First-principles data

compound & symmetry & functional & result \\
\hline
ScTi5Zn6 & C2/m & r²SCAN & formation energy per atom -0.25 eV atom⁻¹ \\
Y3Pd7Si4 & C2/m & r²SCAN & imaginary part of the interband dielectric function at 3 eV 11; imaginary part of the interband dielectric function at 5 eV 6.6 \\
TlNdSe2 & R-3m & r2SCAN+rVV10 & average QTAIM atomic volume of Tl 31.2 Å3; average QTAIM atomic volume of Nd 20.1 Å3; average QTAIM atomic volume of Se 35.1 Å3 \\
Pd3RhO6 & Cmmm & r²SCAN & plasma energy 1.73 eV; rms electron group velocity at EF 2.08 ×10⁵ m/s; product of resistivity and mean free path 39.0 ×10⁻¹⁶ Ω m²; ħω_p,min 1.22 eV; highest plasma frequency ωp in any direction 2.21 eV; ρ0λ along the best axis 25.1 ×10⁻¹⁶ Ω m² \\
C15H8OCl4 & P1 & r2SCAN+rVV10 & number of 2p electrons per carbon atom in filled states 2.7; mean energy of the filled carbon 2p states measured from the valence band edge -5.02 eV; number of 1s electrons per hydrogen atom in filled states 0.7; mean energy of the filled hydrogen 1s states measured from the valence band edge -5.83 eV; number of 2p electrons per oxygen atom in filled states 4.6; mean energy of the filled oxygen 2p states measured from the valence band edge -3.23 eV \\
Ni2RhAl3 & P4/mmm & r²SCAN & worst-axis ρ0λ 10.5 ×10⁻¹⁶ Ω m² \\
Cd(C4H3N2Cl)2(SCN)2 & P-1 & r2SCAN+rVV10 & C44 10.5 GPa; C55 10.6 GPa; C66 7.2 GPa; C14 1.4 GPa; C15 6.7 GPa; C16 -0.3 GPa \\
MgNiTiO(PO4)2 & Pnma & r2SCAN+U & average electron effective mass 14.00 m₀ \\
Pd5Pt6Sb & Immm & r²SCAN & number of 4d electrons per palladium atom in filled states 9.3; occupied Pd 4d band center relative to the Fermi level -2.76 eV; number of 5d electrons per platinum atom in filled states 9.0; occupied Pt 5d band center relative to the Fermi level -3.10 eV; number of 5s electrons per antimony atom in filled states 1.5; occupied Sb 5s band center relative to the Fermi level -10.66 eV \\
C14H11NO3S & P-1 & HSE & computed lowest direct bandgap 3.42 eV; computed SOC-corrected band gap 3.37 eV \\
LiCe2NiS5 & Cmc21 & HSE & computed lowest direct bandgap 0.21 eV \\
RbTlVCl4 & I4mm & r2SCAN+U+rVV10 & magnitude of the spin contribution to the vanadium magnetic moment in the presence of SOC 2.46 Bohr magnetons \\
BaMn2Si2O7 & C2/c & r2SCAN+U shifted to the HSE06 gap & RI at 589 nm (vibration direction 5° from a) 1.72; refractive index along the b axis at 589 nm 1.73; refractive index at 589 nm for light polarized nearly perpendicular to the ab plane 1.74 \\
VO2F & Cc & r²SCAN & hole effective mass at 18° from the a* axis 1.9 m₀; mh* (18° from c) 4.3 m₀; hole mass along the b-axis 6.2 m₀ \\
RbKHg2Cl6 & C2/c & r2SCAN+rVV10 & number of 3p electrons per chlorine atom in filled states 5.6; mean energy of the filled chlorine 3p states measured from the valence band edge -1.18 eV \\
C32H20Cl4F6N4NiS2 & P-1 & r2SCAN+rVV10 & average QTAIM atomic volume of N 21.2 Å3; average QTAIM atomic volume of H 6.0 Å3; average QTAIM atomic volume of Ni 13.0 Å3; average QTAIM atomic volume of C 10.3 Å3; average QTAIM atomic volume of S 16.4 Å3; average QTAIM atomic volume of Cl 30.7 Å3 \\
Rb2MgBrCl3 & Immm & r2SCAN+rVV10 & average QTAIM atomic volume of Rb 28.7 Å3; average QTAIM atomic volume of Mg 5.5 Å3; average QTAIM atomic volume of Br 34.1 Å3; average QTAIM atomic volume of Cl 35.2 Å3 \\
Mn4Co3Ni & P4/mmm & r²SCAN & wavelength of the reflectance dip 650 nm; reflectance at the dip minimum 45 % \\
Zn3SeS2 & Cc & r²SCAN & bulk elastic modulus 74 GPa \\
YPdCuSn2 & I-4m2 & r²SCAN & volume per atom 21.2 A^3/atom \\
InSnSb & Cm & r2SCAN+rVV10 & Sn–Sb nearest-neighbor distance 2.96 Å; In–Sn nearest-neighbor distance 3.01 Å; In–Sb nearest-neighbor distance 3.03 Å \\
C5H7AgO2 & P21/c & r2SCAN + SOC & VB spin splitting 0.00 meV; k-linear spin-splitting coefficient of the valence band 0.00 eV Å; spin splitting of the conduction band 0.00 meV; spin-splitting coefficient α for conduction electrons 0.00 eV Å \\
PdGeF6 & P-31c & r²SCAN & electric field gradient (EFG) Vzz at germanium nuclei -0.39 ×10²¹ V/m²; asymmetry parameter η of the Ge EFG tensor 0.00; absolute value of the nuclear quadrupole coupling constant of germanium 1.87 MHz; highest zero-field quadrupole resonance frequency of the Ge nuclei 0.312 MHz; electric field gradient (EFG) Vzz at fluorine nuclei 15.9 ×10²¹ V/m²; asymmetry parameter η of the F EFG tensor 0.31 \\
LiIn2GaI4 & P2/m & r2SCAN+rVV10 & absolute value of the nuclear quadrupole coupling constant of gallium 1.80 MHz; highest zero-field quadrupole resonance frequency of the Ga nuclei 0.992 MHz \\
ZrTi3Zn & Cmcm & r²SCAN & average QTAIM atomic volume of Zr 18.5 Å3; average QTAIM atomic volume of Ti 16.1 Å3; average QTAIM atomic volume of Zn 22.6 Å3 \\
CuCo(PO4)2 & P21/m & r2SCAN+U & modulus of elasticity in shear 35.9 GPa; elastic modulus (E) 87.9 GPa; lateral contraction ratio ν 0.22; volumetric mass density 3.64 g/cm³; K 43.8 GPa; universal elastic anisotropy (AU) 5.2 \\
CrCo2Zn & P4/mmm & r²SCAN & plasma energy 2.56 eV; rms electron group velocity at EF 2.32 ×10⁵ m/s; product of resistivity and mean free path 19.0 ×10⁻¹⁶ Ω m²; ħω_p,min 2.44 eV; highest plasma frequency ωp in any direction 2.77 eV; ρ0λ along the best axis 17.2 ×10⁻¹⁶ Ω m² \\
Nb6InAl & Pm-3 & r²SCAN & volume per atom 18.0 A^3/atom \\
Cs2Y2ZrSe6 & C2/m & r2SCAN+rVV10 & band gap pressure coefficient -59.5 meV/GPa; computed derivative of the band gap with respect to ln V 2.01 eV; computed volume deformation potential of the minimum direct band gap 0.53 eV; K 33.8 GPa \\
SrCo2Ga & P63/mmc & r²SCAN & volume per atom 20.3 A^3/atom \\
Mn2WSi & P4/mmm & r²SCAN & avg. Bader charge (Mn) -0.11 e; avg. Bader charge (W) 0.30 e; avg. Bader charge (Si) -0.08 e \\
NH4VO2(HPO4) & Pca21 & r2SCAN+rVV10 & C11 113 GPa; C12 25.5 GPa; C13 29.9 GPa; C22 61.2 GPa; C23 16.0 GPa; C33 51.6 GPa \\